Calculated properties

- RuTa3 (Pm-3n, #223): HSE06 theoretical band gap 0.0 eV
- V3NbO10 (Pm, #6): HSE06+D3(BJ) (remark: doubtful: it includes the strain energy of another functional's geometry) formation energy referenced to the P21/m phases of V2O5 and Nb2O5 12.76 meV atom⁻¹
- BaRu2Sn (R-3m): HSE06 min. optical phonon freq. at Γ (imag. as negative) 37.68 cm-1
- CdMnFr2BrCl5 (Cm, #8): PBEsol polycrystalline P-wave velocity 2.111 km s⁻¹, polycrystalline transverse sound velocity 1.036 km s⁻¹, θ_D^el 111.3 K